First-principles data

According to r²SCAN, Ca1 In2 Pd4 Sr1 [P-6m2] has a bare conduction-electron plasma energy Ep of 5.70 eV, a smallest eigenvalue of the unscreened plasma frequency tensor of 3.90 eV, a position of the lowest plasmon resonance of 9.84 eV, a negative of the ratio of the real to the imaginary part of the permittivity at 633 nm of 0.32, a fraction of incident sunlight absorbed by an opaque specimen of 32 % and a T_lum (film thickness 10 nm) of 43 %.

At the r²SCAN level, Cs1 H2 O3 P1 Se1 [Cm] shows a VB1–VB2 splitting of 0.00 eV.

At the r²SCAN level, Al2 N1 Pt1 Ti3 [Fd-3m] shows a nearest-neighbour Ti–N distance of 2.14 Å and a nearest-neighbour Pt–Al distance of 2.50 Å.

At the r²SCAN level, LaRuGeSi2 [I4mm] shows a L* (CIELAB colour) of 78, a CIELAB red-green coordinate a* of 3, a b* value of 3 and a metric chroma C*ab of 4.

At the r²SCAN level, tetragonal silver tantalate shows an electron eff. mass (ab plane) of 0.60 m0 and an effective electron mass in the c direction of 0.31 m0.

According to r²SCAN, Au3 Sb4 Sc3 [I-43d] has a hydrostatic pressure coefficient of the energy gap of -1.7 meV/GPa, a calculated band gap volume deformation potential of 0.15 eV, a calculated logarithmic volume derivative of the minimum direct bandgap of -1.18 eV and a bulk modulus (K) of 90.4 GPa.

At the r²SCAN level, the Mössbauer hyperfine parameters of 99Ru in Co1 O6 Ru1 Ti1 [P-31c] shows a Ru isomer shift relative to Ru metal of 0.14 mm/s, a signed quadrupole coupling constant (QCC) of Ru of 0.28 mm/s, an electric field gradient Vzz at Ru of 3.59 ×10²¹ V/m² and a ruthenium electric field gradient (EFG) asymmetry parameter of 0.00.

According to r²SCAN+rVV10, C7H12Cl2O [P-1] has a ΔE_hull of 129 meV/atom, an atomization energy per atom of 4.24 eV per atom and a mass density of 1.42 g/cm³.

According to r²SCAN, Ge3 La2 Ru1 [Fmmm] has a R(450 nm) of 44 %, a R(550 nm) of 48 %, a R(633 nm) of 48 % and a R(650 nm) of 48 %.

At the r²SCAN+U level, inverse spinel nickel cobalt oxide [Imma] shows a calculated logarithmic volume derivative of the minimum direct bandgap of 1.17 eV, a logarithmic volume derivative of the magnetic moment of 1.39 and a bulk modulus (K) of 206 GPa.

At the r²SCAN level, Ca1 Sc2 Se4 Y1 [P2/m] shows an intraband plasma frequency of 4.26 eV, a Fermi-surface rms average of vF of 5.45 ×10⁵ m/s, a product of resistivity and mean free path of 15.9 ×10⁻¹⁶ Ω m², an ωp,min of 4.07 eV, a Drude plasma energy (maximum over directions) of 4.48 eV and a best-axis ρλ of 14.6 ×10⁻¹⁶ Ω m².

According to r²SCAN+rVV10, Ag2 Rb2 S2 Se2 Zr1 [C2] has an average Bader volume of Rb of 28.6 Å^3, an average Bader volume of Ag of 22.7 Å^3, an average Bader volume of Zr of 14.3 Å^3, an average Bader volume of Se of 36.3 Å^3 and an average Bader volume of S of 32.0 Å^3.

According to r²SCAN+rVV10, LiTl2IrCl6 [P-3m1] has a Tl 6s PDOS per atom integrated over occupied states of 2.0, a normalized first moment of the occupied Tl 6s projected density of states about the VBM of -3.89 eV, a Tl 6p PDOS per atom integrated over occupied states of 0.7, an Ir 5d PDOS per atom integrated over occupied states of 7.4, a normalized first moment of the occupied Ir 5d projected density of states about the VBM of -2.32 eV and a Cl 3p PDOS per atom integrated over occupied states of 5.4.

At the r²SCAN+U+rVV10 shifted to the HSE06 gap level, K2CrCl4 (potassium tetrachlorochromate(II)) [P4/mmm] shows an E_onset (direct absorption, α = 1/μm) of 5.46 eV, a calculated absorption onset relative to the band gap of 0.72 eV, an E_onset (direct absorption, α = 10/μm) of 5.50 eV, an optical absorption coefficient for vertical transitions at a wavelength of 589 nm of 0.00 per μm and a limiting efficiency of a 0.5-micrometre-thick solar cell based on the direct absorption spectrum of 0.0 %.

According to r²SCAN+rVV10, SnSe2 (stannic selenide) [Fd-3m] has an avg. Bader charge (Sn) of 1.38 e and an avg. Bader charge (Se) of -0.69 e.

At the r²SCAN shifted to the HSE06 gap + SOC level, Ca2PbMgBr8 [P2/m] shows a n∞ of 1.93, a high-frequency dielectric constant ε∞ of 3.73, a refractive index at 589 nm of 2.00, a birefringence in the long-wavelength limit of 0.071, a 589 nm birefringence of 0.082 and a νd of 19.